Calculated properties

compound	space group	case	functional	remark	result
HfPt8	I4/mmm, #139	-	GFN1-xTB (tight binding)	without LO-TO splitting	maximum zone-center phonon frequency (no LO-TO splitting) 126 cm-1
Ga2Al2BAs5	P1, #1	P1-ordered, unlike-pair fraction 63%	r²SCAN	-	calculated energy band gap 1.04 eV
WC-type RuB	-	-1.6% [11-20] uniaxial strain	TPSS	-	calculated energy band gap 0.00 eV
CuAl2-type Mo2B	-	-1.5% biaxial strain parallel to (100)	PBEsol+DMFT	-	largest lasting magnetic moment of any d shell in the paramagnetic regime 0.112 μ_B; largest instantaneous d-shell magnetic moment 1.733 μ_B; effective mass enhancement 1.095
Au2CdGeS4	Pmn21	-	r²SCAN	-	effective mass of electrons 0.49 m_0
FeCoPtAu5	Pmm2	-	EAM (force field)	-	minimum optical phonon frequency ω_min at the Γ point (imaginary modes negative) 63.39 cm-1
CdPtF6	P-31c, #163	-	MACE-MPA-0 (machine-learned potential)	-	minimum optical phonon frequency ω_min at the Γ point (imaginary modes negative) 63.42 cm-1
HgZnSSe	R3m	-	Stillinger-Weber (force field)	-	volume 23.8 Å³ per atom
ZrGe4SiN8	I-4, #82	-	SCAN+rVV10	-	effective mass of electrons 0.27 m_0
Cu4LiAl	C2/m, #12	+2% [001] uniaxial strain	r²SCAN	-	near-Fermi-level density of states (DOS, window half-width ≈ 0.2 eV) 0.284 states/eV per atom; strain energy 1.318 meV/atom; uniaxial stress (+ tensile, − compressive) 0.830 GPa
C23H11F5O2S2	P-1, #2	under an applied pressure of 1.5 GPa	sX-LDA	-	calculated energy band gap 1.70 eV
CdInBiTe	R3m, #160	-	LDA	-	minimum optical phonon frequency ω_min at the Γ point (imaginary modes negative) 24.61 cm-1